Calculated properties

| Crystal | Symmetry | System | Functional | Work function [eV] |
|---|---|---|---|---|
| rhombohedral BaMg2Ag2Ga2 (10-11) surface | R-3m, #166 | 11.6 Å thick film | r2SCAN+SOC | 3.44 |